DFT results

Compound & Space group & Case & Functional & Remark & Result \\
\hline
C8H10INO & P-1 & - & LDA & doubtful & hole effective mass (harmonic mean over directions) 4.230 m₀ \\
NbCo2Ge & Fm-3m & - & PBEsol & - & wavenumber of the lowest-lying optical phonon at the Brillouin zone centre (negative if imaginary) 83.74 1/cm; power reflection coefficient at 589 nm 56.22 %; refractive index at 589 nm 4.931; extinction coefficient k at 589 nm 3.143; refractive index at 193 nm 1.597; extinction coefficient k at 193 nm 2.402 \\
SnZn$_{2}$PbS$_{4}$ & Pmmm & - & MVS & - & average DOS within approximately ±0.2 eV of the Fermi level 0.190 states/eV per atom \\
SrHOI & C2/m & lattice parameters set to SrHOBr values & PBEsol & - & incompressibility 46 GPa \\
Al$_{4}$NiCo$_{2}$Ru & P4/mmm & (100) in-plane biaxial strain of -1.2% & HSE06 & - & average DOS within approximately ±0.2 eV of the Fermi level 0.220 states/eV per atom; DOS spin polarization near E$_{F}$ 9.59 %; largest on-site spin moment 1.237 μB \\
AlCuCo$_{2}$ & P4/mmm & - & PBEsol & - & density ρ 7.858 g/cm^3; mean nearest-neighbour distance 2.428 Å; cell length a 3.938 Å; c 2.840 Å; mean bond length between the Co site and its 8 nearest neighbours 2.428 Å \\
GaAlZr$_{6}$P & P$\bar{6}$ & - & r2SCAN & - & E$_{f}$ -0.74 eV atom⁻¹ \\
Tl$_{2}$Hf$_{5}$N$_{3}$ & R$\bar{3}$m & - & vdW-DF2 & - & E$_{f}$ -0.90 eV atom⁻¹ \\
Ga$_{3}$B$_{2}$As$_{4}$Sb & Cm & - & PBEsol & - & E$_{f}$ -0.03 eV atom⁻¹ \\
In4GaAlN6 & P3 & +3% shear strain between [11-20] and [1-100] & PBEsol & - & strain energy per atom 2.629 meV per atom; shear stress σ$_{s}$ 2.043 GPa \\
Sn$_{3}$AgAu$_{4}$Sr$_{2}$ & P$\bar{4}$m2 & (001) in-plane biaxial strain of +2% & PBEsol & - & average DOS within approximately ±0.2 eV of the Fermi level 0.352 states/eV per atom; strain energy per atom 3.631 meV per atom; average in-plane normal stress (+ tensile, − compressive) 1.206 GPa \\
NbZr$_{2}$Hf$_{3}$N$_{6}$ & P3m1 & - & r2SCAN & - & mean atomic volume 11.6 Å3/atom \\
Al2Ga3N3As2 & C2 & +1.5% biaxial strain in the (001) plane & HSE06 & - & theoretical minimum vertical band gap 1.972 eV; strain energy per atom 4.297 meV per atom; average in-plane normal stress (+ tensile, − compressive) 3.335 GPa \\
C$_{2}$N$_{2}$ (dicyanogen) & Pbca & at a pressure of 2 GPa & rev-vdW-DF2 & - & mean atomic volume 13.9 Å3/atom \\
Sn$_{5}$Ag$_{2}$ & C2/m & - & PBEsol & - & mean atomic volume 23.5 Å3/atom \\
KReF6 & Fm-3m & - & SevenNet-0 (machine-learned potential) & - & mean atomic volume 23.6 Å3/atom \\
RhKSe$_{2}$ & R$\bar{3}$m & [0001] axis strained uniaxially by +2% & PBEsol & - & theoretical minimum vertical band gap 0.901 eV \\
GaYBr$_{6}$ & Fm$\bar{3}$m & - & AM05 & - & VRH Poisson's ratio 0.279; polycrystalline longitudinal elastic wave velocity v$_{l}$ 3.949 km/s; transverse sound velocity v$_{t}$ of the polycrystalline aggregate 2.186 km/s; θ$_{D}$^el 216.6 K \\
Ti$_{7}$Ir & P2/m & - & r2SCAN & - & shortest Ir nearest-neighbor distance 2.660 Å \\
Co7Ru & I4/mmm & - & PBEsol+DMFT & - & long-time d-shell moment in the paramagnet (maximum over sites) 1.307 μB; largest instantaneous d-shell magnetic moment 1.770 μB; quasiparticle mass enhancement 3.633 \\
Zn$_{2}$Cd$_{2}$Se$_{3}$Te & C2 & (001) in-plane biaxial strain of +0.5% & HSE06 & - & cell length a 13.41 Å; lattice constant b 6.074 Å; c 6.021 Å; density ρ 5.447 g/cm^3; mean nearest-neighbour distance 2.550 Å; smallest first-neighbour distance of zinc 2.485 Å \\
Zr$_{3}$VHfS$_{10}$ & P3m1 & - & r²SCAN+D3(BJ) & - & density ρ 4.230 g/cm^3; mean nearest-neighbour distance 2.521 Å; cell length a 3.601 Å; c 28.79 Å; mean bond length between the Zr site and its 6 nearest neighbours 2.548 Å \\
Sn3CdO4 & R-3m & - & SevenNet-0 (machine-learned potential) & - & wavenumber of the lowest-lying optical phonon at the Brillouin zone centre (negative if imaginary) -149.7 1/cm \\
LiMgRbTe$_{2}$ & I$\bar{4}$m2 & - & r2SCAN & - & E$_{f}$ -1.25 eV atom⁻¹ \\